First-principles data

Ti(10-10) deposited on monoclinic ZrO<sub>2</sub>(110) | r2SCAN+rVV10 with HSE06 band edges (remark: this method failed a lab check: a barrier's change between two metals on one substrate) | barrier height Φ<sub>Bn</sub>: 1.18 eV | barrier height Φ<sub>Bp</sub>: 4.02 eV